Calculated properties

According to DFT (PBEsol), the (110) surface plane of LaOH [F-43m, no. 216] (6.0 Å thick film) has an electron affinity (EA) of 1.25 eV.